Task: estimate the r2SCAN+rVV10 result for the reaction Ca-O + HF → Ca-F + H-O of one molecule with one Ca-O bond in CaMgSi2O6 in non-crystalline form (at one 2.36 Å bond picked as typical, with the attacked Ca bonded to 6 O, and the leaving O to 1 Si, 1 Mg and 1 Ca at angles of 104° and 129° to the bond, before the molecule comes) (remark: a learned potential made the glass).
Answer: net charge on the attacked Ca by Bader partitioning 1.66 e and atoms-in-molecules (AIM) net charge of the leaving oxygen -1.61 e